clean Ni(111) surface, etch step ClF3(g) → Cl (on 3 Ni) + 3 F (each on 3 Ni) (ClF3 breaking its Cl-F bond), surface area of 0.83 nm² per cell by r²SCAN+rVV10 (remark: not checked against measurements) → ΔE_rxn (separated reactants → product) -10.41 eV
gaseous SiF3(NiPr2), name: (diisopropylamino)trifluorosilane by binary-encounter-Bethe (BEB) theory on G0W0 levels//ωB97X-D3(BJ) (remark: not checked against measurements) → electron impact energy at maximum σ_ion 84 eV
bare Cu(110), reaction H2O → OH* + H* (dissociative adsorption), 1.08 nm² cell by transition-state theory on rev-vdW-DF2//r²SCAN+rVV10 (remark: r2SCAN+rVV10 missed its lab check on barriers) → log10 of the number of barrier crossings per second per free site from the gas at 1 Torr, 100 °C 0.4, log10 of the number of barrier crossings per second per free site from the gas at 1 Torr, 200 °C 0.9, log10 of the number of barrier crossings per second per free site from the gas at 1 Torr, 300 °C 1.2, log10 of the number of barrier crossings per second per free site from the gas at 1 Torr, 400 °C 1.5, log10 k_ads→TS (k in s⁻¹) at 100 °C 4.5, log10 k_ads→TS (k in s⁻¹) at 200 °C 6.1
*PF₂O → *PFO + *F over Pt(111) by rev-vdW-DF2 → stretched P-F bond length in the TS geometry (bond breaking) 2.35 angstrom, ν_imag of the transition state (magnitude, slab frozen) 120 cm⁻¹, net Bader charge of the adsorbate at the transition state -0.36 e, ΔE_ZPE‡ for the forward reaction -0.05 eV
prereaction complex for the ligand exchange InF₃(g) + SiH(CH₃)₃(g) → InHF₂(g) + SiF(CH₃)₃(g), S = 0 by PW6B95-D3(BJ)//ωB97X-D3(BJ) (remark: not checked against measurements) → enthalpy relative to the separated reactants at 298 K -68.8 kJ mol⁻¹
ordered In₀.₂₅Al₀.₇₅P [No. 215], La_{In}, atomically ordered alloy, each species in equilibrium with its pure elemental phase by HSE06 (remark: a hybrid suits this metal reservoir poorly; not checked against measurements) → formation energy with the Fermi level at midgap -0.32 eV, most stable charge state with the Fermi level at midgap 0.00 e, defect formation energy of the +1 charge state for EF at the valence band edge -0.39 eV, defect formation energy of the 0 charge state for EF at the valence band edge -0.32 eV
cubic In₂O₃, N_{O}, charge -1, defect conc. 1E20 cm-3, w/o free-carrier scattering by r²SCAN + T-matrix and Boltzmann transport (remark: this method missed its lab check on dopants that give free carriers; the defect's scattering is probably a little low) → phonon heat conductivity at a temperature of 200 K 22.8 W/(m·K), phonon heat conductivity at a temperature of 400 K 9.54 W/(m·K), phonon heat conductivity at a temperature of 600 K 6.29 W/(m·K)
polar Pca2_1 Hf₀.₅Zr₀.₅O₂(001) slab between the Ti faces of two TiN(111) electrodes shorted together, 8 cation planes thick, ordered alloy, rock-salt TiN strained to fit the film, abrupt single-domain model, polarization counted from cubic fluorite, with 1/2 H added for each outermost cation at its top interface, polarized away from the top interface, at the interface that the polarization points away from by r²SCAN+rVV10 (remark: not checked against measurements; the film became distorted at an interface) → areal number density of film Zr to electrode Ti contacts 12.6 per nm², minimum Zr(film)–Ti(electrode) interatomic distance d_min 2.82 angstrom, mean contact distance d(Zr_film–Ti_electrode) 3.41 angstrom, areal number density of film Hf to electrode Ti contacts 12.6 per nm², minimum Hf(film)–Ti(electrode) interatomic distance d_min 2.99 angstrom, mean contact distance d(Hf_film–Ti_electrode) 3.44 angstrom
SiH₄ adsorbed on F-precovered Mo(321) with 10.8 F atoms per nm², in-plane cell area 1.11 nm² by r²SCAN+rVV10//rev-vdW-DF2 (remark: a rough estimate, and no saddle; the path's top lies elsewhere) → penetration energy of the molecule through the preadsorbed layer vs. gas phase 0.21 eV
non-crystalline In–Ga–Zn oxide with [In]:[Ga]:[Zn] = 2:3:1, O atom (bonded to 1 Ga and 2 Zn; to 1 In, 1 Ga and 2 Zn without the defect; 3.14 Å from the defect) at interstitial H (charge -1; as a hydroxyl; nearest metals Ga at 2.3 Å, Zn at 2.5 Å, In at 2.6 Å, Ga at 3.1 Å and In at 3.1 Å) by r²SCAN (remark: not checked against measurements; a learned potential made the glass; metals trap two of the electrons, and in HSE06 such forms are almost never as stable as charge +1; includes a lasting rearrangement of the glass; without the cell's charged background, about 0.2 eV higher per unit of positive charge; with the core hole its sign may differ) → initial-state O 1s core-level binding energy shift relative to the O average in the defect-free film -0.18 eV, initial-state ΔBE(O 1s) vs. the same atom without the defect -0.88 eV
reaction N₂O* → N₂* + O* on Ru(0001) precovered with 2.9 TMM per nm², 1.02 nm² cell, tmm: trimethylenemethane by r²SCAN+rVV10//rev-vdW-DF2 (remark: not checked against measurements) → reaction energy E_rxn, non-interacting separate adsorbates -2.68 eV
interstitial O near the interface of Al2O3 on Ga-terminated GaAs(001), 0.5 Å into the GaAs from interface 2, the lower cation-terminated (001) face of GaAs against Al2O3, bonded to 1 As + 1 Ga at charge 0, bonded to 1 Al + 2 Ga at charge -2 by r²SCAN (remark: one site in one model; its depth differs with its charge; the same calculation in HSE06 missed its lab check) → effective correlation energy U for defect charge q = -1 -1.36 eV
a-InGaO (In:Ga = 3:1), Ga atom (with a share of the trapped electrons; neighbours O at 1.88, 1.88 and 1.93 Å; nearest metal Ga at 2.56 Å; 1.51 Å from the defect) at an O vacancy (charge 0; the missing O was bonded to 2 In and 2 Ga; nearest metals Ga at 1.5 Å, Ga at 1.7 Å, In at 2.5 Å, In at 2.7 Å and In at 3.6 Å) by r²SCAN ΔSCF (remark: not checked against measurements; a learned potential made the glass) → XPS chemical shift ΔEb of the Ga 2p level relative to its mean in the defect-free film -0.11 eV
dangling bond on an N atom bonded to two Ga and one Al, near Si₃N₄/polar-Al₀.₂₅Ga₀.₇₅N interfaces, 0.8 Å into the Al0.25Ga0.75N from interface 2, the N face, (000-1), of Al0.25Ga0.75N against Si3N4, total charge 0, reaction: N-H → bare N + H on a nearby anion by r²SCAN (remark: one path at one site in one model; only H's modes are counted; not checked against measurements) → forward-barrier shift from zero-point motion with hydrogen -0.157 eV, change in forward barrier height due to zero-point energy, deuterated -0.111 eV, zero-point correction to the reverse barrier with hydrogen -0.157 eV, change in reverse barrier height due to zero-point energy, D case -0.111 eV, change in reaction energy due to zero-point energy, for hydrogen 0.000 eV, ZPE correction to the reaction energy (D) 0.000 eV
reaction NiCp(NO)* → Ni(NO)* + (Cp)* on Si-terminated NiSi2(111) precovered with 7.8 Cl per nm², in-plane cell area 1.15 nm² by optB88-vdW//rev-vdW-DF2 (remark: the same calculation in rev-vdW-DF2 missed its lab check on clean surfaces' barriers; the surface itself rearranges; the layer rearranges into a higher form than its reference, and a lower one may exist; the clean surface was searched harder than the layer; only an estimate, as no saddle converged; it binds differently on the clean surface) → transition-state destabilisation relative to the clean surface, both energies referenced to the gas (positive = less stable) 1.84 eV
interfacial N dangling bond backed by three Ga, with F added, in SiO₂ on the polar faces of GaN, interface 2 (SiO₂ on N-polar GaN(000-1)), 1.1 Å into the GaN by r²SCAN (remark: one site in one model; shallow levels aren't counted; a lower structure may be missing; the passivant doesn't stay bonded at the defect; the defect moves or rebonds away from this site; the carrier is trapped on other atoms nearby) → q(EF = E_VBM), GaN 1 e, q(EF = E_CBM), GaN -2 e
β-Si3N4(10-10) with 4.5 NH2 and 4.5 NH per nm², reaction N-H* + WF6 → N-WF5* + HF (first ligand exchange), 1.32 nm² cell by HSE06-D3(BJ)//r²SCAN+rVV10 with a ωB97M-V cluster correction (remark: not checked against measurements; other bonds change too) → ΔE_rxn (separated reactants → separated products) -1.00 eV, ΔE (separated reactants → adsorbed products, before desorption) -1.51 eV, volatile by-product desorption energy 0.51 eV
Pb-doped 4H-SiC (P6₃mc, 1.56% of Si sites substituted, 7.6×10²⁰ cm⁻³), periodic array of neutral dopants, hexagonal site next to 4 C, undoped r2SCAN lattice, site symmetry 3m by r²SCAN (remark: not checked against measurements; another form is close in energy, and other methods may prefer it) → mean radius R1 of the first coordination shell of Pb 2.148 angstrom, shortest nearest-neighbour bond length at the lead atom 2.146 angstrom, longest first-neighbour distance around the lead atom 2.154 angstrom, Pb offset from the regular lattice position 0.01 angstrom, mean undoped-host bond length at the substitution site 1.888 angstrom, average linear lattice expansion if the cell were free to relax 0.317 %
aqueous Ge–Ge hydrolysis of the germanium model cluster GeH₂(GeH₃)–GeH₃, model with 2 extra explicit waters, reacting directly in pure water without forming an adduct by B3LYP-D4/C-PCM (remark: this method missed its lab check; ωB97M-V's barriers for Ge and SiGe are far above those from measured etch rates) → Gibbs free energy rise ΔG (25 °C, between the two barrier-defining points of ωB97M-V) 180.5 kJ mol⁻¹
ordered Hf₀.₅Zr₀.₅O₂ [No. 7], Va_{O}-Sr_{Hf} complex, ordered alloy, lowest-energy configuration for each charge state by HSE06 (remark: the supercell may bias an open shell's anisotropy; not checked against measurements) → slope of defect formation energy vs. (001) biaxial tensile strain, charge state -1, Fermi level at VBM -143 meV/%, ∂E_form/∂ε for [100] uniaxial loading with free lateral relaxation, tensile strain positive, charge -1, Fermi energy at the VBM -32 meV/%
β-Ga2O3 [C2/m], Al on Ga's site next to Ti on Ga's site, charge 0, spin 1/2, on the Ga site with 6 O at a mean 2.00 Å and the Ga site with 6 O at a mean 2.00 Å, about C1 symmetry, nucleus: Ga with 4 O at 1.83 to 1.87 Å, 3.44 Å from the atom with the most spin by HSE06 → ⁶⁹Ga quadrupole coupling constant 15.3 MHz, electric field gradient asymmetry parameter 0.78, net unpaired spin inside the atomic Voronoi polyhedron 0.001 electrons
sapphire (Al₂O₃), Hᵢ-Ca_{Al} complex, charge +1, spin 1/2, about C1 symmetry, nucleus: O with 4 Al at 1.87 to 2.24 Å and 1 O at 2.10 Å, with the most spin by HSE06 → isotropic ¹⁷O hyperfine constant A_iso -62.5 MHz, ¹⁷O dipolar hyperfine coupling T (A∥ = a_iso + 2T) -89.7 MHz, ¹⁷O quadrupolar coupling constant CQ -9.10 MHz, electric field gradient asymmetry parameter 0.36, net unpaired spin inside the atomic Voronoi polyhedron 0.545 electrons, atomic s spin population ρs (PAW sphere) 0.012 electrons
a-GaZnO (Ga:Zn = 1:2), Ga atom (with a share of the trapped electrons; neighbours O at 1.88, 2.06, 2.07 and 2.12 Å; nearest metal Zn at 2.47 Å; 1.58 Å from the defect) at an O vacancy (charge 0; the missing O was bonded to 1 Ga and 2 Zn; nearest metals Zn at 1.3 Å, Ga at 1.6 Å, Zn at 2.2 Å, Zn at 3.4 Å and Ga at 3.4 Å) by LAK ΔSCF on r²SCAN geometries (remark: not checked against measurements; a learned potential made the glass) → XPS chemical shift ΔEb of the Ga 2p level relative to its mean in the defect-free film -0.19 eV
monoclinic HfO₂(001) slab confined between the (001) faces of two Ti₃AlC electrodes, O atom (bonded to 2 Hf at 2.01 to 2.02 Å and 1 Ti at 2.11 Å; 2.9 Å from the defect's centre; 2.1 Å into the monoclinic HfO2(001) from the electrode's outer plane) at interstitial B (0.6 Å outside the electrode's outer plane) in a stack by LAK ΔSCF on r²SCAN geometries (remark: atoms' shifts narrowly missed their lab check; one small model of the interface; the stack's own moments are left out; the oxide's binding energies are probably too high) → O 1s BE (vs. EF, calibrated to one measured line) 530.63 eV